{"compound": "CoNiCu2Al4", "space_group": "P4/mmm", "system": "2 + 2 superlattice", "method": "DFT-PBE", "spin polarisation near the Fermi level [%]": -1.45}
{"compound": "CsSnClIBr", "space_group": "Pmmm", "system": "(2,2) superlattice", "method": "HSE06@PBE", "computed band gap [eV]": 1.87}